Simulation summary

SrLa5In6 (Immm), (001) surface, 8.3 Å film
functional: BLYP
E_vac − E_F: 2.44 eV

SrAg2Zn (R3m), (11-20) surface, 4.5 Å film
functional: r2SCAN meta-GGA
E_vac − E_F: 3.48 eV

FeRhCoGa (F-43m), (110) face, 6.2 Å thick film
functional: HSE06 hybrid DFT
E_vac − E_F: 4.66 eV

Ti2WCu (P4/mmm), (110) face, 4.5 Å thick film
functional: r2SCAN+SOC
E_vac − E_F: 4.21 eV

TaRu (Cmmm), (110) face, 9.0 Å thick film
functional: v2-sregTM
E_vac − E_F: 4.59 eV

BaRhPdSb2, (100)-cut slab, approximately 9 Å thick, indexed in the unit cell of the ordered structure
functional: HSE06 hybrid DFT
E_vac − E_F: 3.92 eV

Ti3Co2Al3 (P-62m), (10-10) face, 11.6 Å thick film
functional: HSE06 hybrid DFT
E_vac − E_F: 4.11 eV

Nb10C7 (C2/m), (110) face, 9.7 Å thick film
functional: r2SCAN meta-GGA
E_vac − E_F: 3.84 eV

ZrTi2Nb6 (C2/m), (010) surface, 6.9 Å film
functional: AM05
E_vac − E_F: 3.89 eV

MgAuZn2 (I4/mmm), (100) surface, 10.1 Å film
functional: DFT-LDA
E_vac − E_F: 4.40 eV

WCoGe (P-62m), (10-10) surface, 5.2 Å film
functional: r2SCAN meta-GGA
E_vac − E_F: 4.46 eV

TaAuAg, (110)-cut slab, ca. 8 Å thick, outermost silver exchanged for magnesium
functional: r2SCAN meta-GGA
E_vac − E_F: 4.33 eV

Ca2ScO3 (Immm), (001) face, 14.8 Å thick film
functional: HSE03
E_vac − E_F: 3.41 eV

Sc3SeS2 (Immm), (001) surface, 22.2 Å film
functional: HSE06 hybrid DFT
E_vac − E_F: 2.97 eV

Mo2CoNi2Si4 (P-3m1), (11-20) face, 3.8 Å thick film
functional: HSEsol
E_vac − E_F: 4.78 eV

Y2RhSn (P21/m), (100) face, 5.8 Å thick film
functional: DFT-LDA
E_vac − E_F: 4.00 eV

InAl8 (I4/mmm), (100) face, 8.8 Å thick film
functional: DFT (PBEsol)
E_vac − E_F: 3.86 eV

PtPd5GeSi2 (Amm2), (010) face, 11.2 Å thick film
functional: v2-sregTM
E_vac − E_F: 4.66 eV

Ti3Sb (I4/mcm), (101) surface, 9.3 Å film
functional: HSE06 hybrid DFT
E_vac − E_F: 3.60 eV

TaSn2S6 (C2/m), sheet, 1 layer
functional: HSE06+D3(BJ)
remark: doubtful
E_vac − E_F: 5.53 eV

Mg4In2N (I41/amd), (110) surface, 6.2 Å film
functional: DFT (PBEsol)
E_vac − E_F: 3.75 eV

Cu3Al4 (R-3m), (11-20) face, 4.2 Å thick film
functional: r2SCAN meta-GGA
E_vac − E_F: 4.50 eV

ScAlGe (C2/m), (100) face, 8.2 Å thick film
functional: DFT (PBEsol)
E_vac − E_F: 3.32 eV

Mg2ScPd (F-43m), (110) surface, 9.4 Å film
functional: v2-sregTM
E_vac − E_F: 3.58 eV

FePtNi2 (I4/mmm), (100) face, 3.6 Å thick film
functional: HSE06 hybrid DFT
remark: doubtful: the cells may be in different spin or electronic states, so their differences needn't come from the stated change
E_vac − E_F: 4.44 eV

ScHfZnIn (P4mm), (110) surface, 4.5 Å film
functional: r2SCAN meta-GGA
E_vac − E_F: 3.68 eV

Hf4GeC2P (P-6m2), (11-20) face, 8.3 Å thick film
functional: DFT (PBEsol)
E_vac − E_F: 3.69 eV

BaMg3Ga2 (C2/m), (100) face, 7.7 Å thick film
functional: MS1
E_vac − E_F: 3.11 eV

VNi3 (P63/mmc), (10-10) face, 8.5 Å thick film
functional: HSE06 hybrid DFT
E_vac − E_F: 4.84 eV

Cr2CoB2 (P4/mbm), (101) face, 6.5 Å thick film
functional: HISS
remark: doubtful
E_vac − E_F: 3.80 eV

Co3Ni2O8 (C2/m), (100) face, 4.4 Å thick film
functional: r2SCAN meta-GGA
E_vac − E_F: 5.60 eV

MgGa2, (0001) film, about 10 Å thick
functional: r2SCAN meta-GGA
E_vac − E_F: 4.59 eV